DFT results

Cd$_3$MgSe$_3$Te (space group #156)
functional: DFT-r2SCAN
C13: 33.76 GPa
C33: 77.38 GPa
C44: 13.05 GPa
Poisson's ratio (Voigt–Reuss–Hill average): 0.357
v$_L$ (polycrystal): 3.659 km s⁻¹
shear sound speed (polycrystalline): 1.724 km s⁻¹

Mg$_2$GeS$_4$ (space group #164), at the lattice parameters of Mg$_2$SiS$_4$
functional: DFT-PBEsol
C13: 39.03 GPa
C33: 151.8 GPa
C44: 29.21 GPa
Poisson's ratio (Voigt–Reuss–Hill average): 0.303
v$_L$ (polycrystal): 5.755 km s⁻¹
shear sound speed (polycrystalline): 3.060 km s⁻¹